DFT results

- orthorhombic ordered NbAs0.5P0.5 [#44]: PET-OMAD-S (machine-learned potential) (remark: without LO-TO splitting) highest zone-center phonon 361 cm-1
- hexagonal ZrBeSi [#194], (10-10) plane strained biaxially by -0.75%: DFT-PBEsol (remark: without LO-TO splitting) highest zone-center phonon 683 cm-1
- orthorhombic Sc2In2GaN5 [#44]: SevenNet-0 (machine-learned potential) (remark: without LO-TO splitting) highest zone-center phonon 548 cm-1
- Ru [P63/mmc]: DFT-PBE (remark: without LO-TO splitting) highest zone-center phonon 222 cm-1